YScInN3 (Amm2) by r²SCAN => direction-averaged hole mass m_h (harmonic mean) 0.667 mₑ, energy of mixing ΔE_mix (reference states: YSc2N3 and YIn2N3, both in space group Cmcm) 21.24 meV atom⁻¹
orthorhombic GeS (Pnma), sheet, 2 layers by r²SCAN (remark: doubtful) => direction-averaged hole mass m_h (harmonic mean) 0.380 mₑ
ScYO3 (Cm) by PBEsol (remark: doubtful) => direction-averaged hole mass m_h (harmonic mean) 1.327 mₑ
InGaSeTe (Cm) by PBE+D3(BJ) => direction-averaged hole mass m_h (harmonic mean) 0.151 mₑ, Hill shear modulus 12.38 GPa, VRH Young's modulus 31.77 GPa, Poisson's ratio (Voigt–Reuss–Hill average) 0.283
BiSc2SbSe2Te4 (Pm) by PBEsol => direction-averaged hole mass m_h (harmonic mean) 0.291 mₑ
WSSe (R3m), isolated sheet, 3 layers by LAK => direction-averaged hole mass m_h (harmonic mean) 0.876 mₑ
In3Ga3AsP5 (Cm) by PBEsol => direction-averaged hole mass m_h (harmonic mean) 0.126 mₑ, energy of mixing ΔE_mix (reference states: InGaAs2 and InGaP2, both in space group R3m) 10.53 meV atom⁻¹
Ge2Bi3SbTe8 (Pm) by GLLB-SC => direction-averaged hole mass m_h (harmonic mean) 0.096 mₑ
WMoO6 (Pmn21), isolated sheet, 2 layers by r²SCAN => direction-averaged hole mass m_h (harmonic mean) 1.166 mₑ
H16As3PF4 (Cm) by PBE+D3(BJ) (remark: doubtful) => direction-averaged hole mass m_h (harmonic mean) 4.198 mₑ
Y2Sc4AlGaN8 (P1) by r²SCAN => direction-averaged hole mass m_h (harmonic mean) 0.533 mₑ, energy of mixing ΔE_mix (reference states: YSc2AlN4 and YSc2GaN4, both in space group Cm) 0.618 meV atom⁻¹
Th2Se3S3 (Pm) by rVV10 => direction-averaged hole mass m_h (harmonic mean) 1.250 mₑ, Hill shear modulus 15.70 GPa, VRH Young's modulus 40.85 GPa, highest Γ-point phonon frequency of the simulation cell 364.8 1/cm, energy of mixing ΔE_mix (reference states: ThSe3 and ThS3, both in space group P21/m) 11.76 meV atom⁻¹, Poisson's ratio (Voigt–Reuss–Hill average) 0.301
SiGeS4O12 (P-1) by PBE (remark: doubtful) => direction-averaged hole mass m_h (harmonic mean) 3.925 mₑ
AsI3 (R-3) by LDA => direction-averaged hole mass m_h (harmonic mean) 0.817 mₑ, Hill shear modulus 14.63 GPa, VRH Young's modulus 37.29 GPa, C11 51.18 GPa, C12 15.56 GPa, C13 17.41 GPa
Sc4InN5 (C2/m) by r²SCAN => direction-averaged hole mass m_h (harmonic mean) 0.530 mₑ
W2SSe3 (Pmc21), sheet, 2 layers by PBE+D3(BJ) => direction-averaged hole mass m_h (harmonic mean) 1.085 mₑ
KLiTa2O6 (R3) by mBJ => direction-averaged hole mass m_h (harmonic mean) 1.880 mₑ
Cu2WS2Se2 (Fmm2) by PBE => direction-averaged hole mass m_h (harmonic mean) 0.697 mₑ
α-quartz GeO2 (P3221) by rSCAN (remark: doubtful) => direction-averaged hole mass m_h (harmonic mean) 4.896 mₑ
SnGeSSe3 (Cm), isolated sheet, 1 layer by PBE+D3(BJ) => direction-averaged hole mass m_h (harmonic mean) 0.367 mₑ
AlInP2 (P-4m2) by PBEsol => direction-averaged hole mass m_h (harmonic mean) 0.244 mₑ, Hill shear modulus 38.18 GPa, VRH Young's modulus 98.22 GPa, energy of mixing ΔE_mix (reference states: AlP and InP, both in space group F-43m) 10.88 meV atom⁻¹, Poisson's ratio (Voigt–Reuss–Hill average) 0.286, longitudinal wave velocity of the polycrystalline aggregate 5.857 km/s
Y2ScAlN4 (I4/mmm) by PBE => direction-averaged hole mass m_h (harmonic mean) 0.360 mₑ, Hill shear modulus 127.0 GPa, VRH Young's modulus 306.1 GPa, highest Γ-point phonon frequency of the simulation cell 609.1 1/cm
W3MoSe4Te3S (Pm) by PBE+D3(BJ) => direction-averaged hole mass m_h (harmonic mean) 1.113 mₑ, energy of mixing ΔE_mix (reference states: W3MoSe4Te4 and W3MoSe4S4, both in space group Pm) 12.08 meV atom⁻¹
Al2AsSb (R3m) by LDA => direction-averaged hole mass m_h (harmonic mean) 0.199 mₑ, Hill shear modulus 34.68 GPa, VRH Young's modulus 88.17 GPa, C11 115.9 GPa, C12 40.23 GPa
In2GaAl3Sb5As (Cm) by PBEsol (remark: doubtful: the gap is so narrow that the bands may be inverted) => direction-averaged hole mass m_h (harmonic mean) 0.073 mₑ
Hf4ZrSe10 (C2/m), isolated sheet, 2 layers by r²SCAN+D3(BJ) => direction-averaged hole mass m_h (harmonic mean) 0.199 mₑ
In4Y2ScAlN8 (P3m1) by PBEsol => direction-averaged hole mass m_h (harmonic mean) 0.570 mₑ
Hg3AsSe3SI (P63mc), isolated sheet, 3 layers by PBE+D3(BJ) => direction-averaged hole mass m_h (harmonic mean) 0.485 mₑ
CsPbI2Br perovskite (P4/mmm) by LDA => direction-averaged hole mass m_h (harmonic mean) 0.139 mₑ
BN (Fmm2), isolated sheet, 1 layer by r²SCAN => direction-averaged hole mass m_h (harmonic mean) 0.658 mₑ
LiMgF3 (Cmcm) by PBEsol => direction-averaged hole mass m_h (harmonic mean) 2.143 mₑ, highest Γ-point phonon frequency of the simulation cell 525.9 1/cm
ScInN2 (Pmmn) by LAK => direction-averaged hole mass m_h (harmonic mean) 0.597 mₑ